VFe3As4 in #6 was studied in r2SCAN meta-GGA, where its V atomic magnetic moment μ(V) equals 1.01 μB.
Within r2SCAN meta-GGA, KPtNpS3 in Cmcm is found to have a Pt 5d projected DOS at the Fermi level (states/eV per Pt atom) of 0.50, a Np 6d projected DOS at the Fermi level (states/eV per Np atom) of 0.050, a Np 5f projected DOS at the Fermi level (states/eV per Np atom) of 0.61 and a S 3p projected DOS at the Fermi level (states/eV per S atom) of 0.20.
Within r2SCAN meta-GGA, CdGa4As4S in #160 is found to have a valence-band hole effective mass within the ab plane of 0.37 m_0 and a hole effective mass along c of 7.0 m_0.
Within r2SCAN meta-GGA, Mn2Cu3Ge in #194 is found to have a B0 of 122 GPa.